According to r²SCAN+D3(BJ), B2 SrCd has a N(E) within ~0.2 eV of EF of 0.671 states/eV per atom and an average band velocity magnitude at EF of 6.392 10⁵ m/s.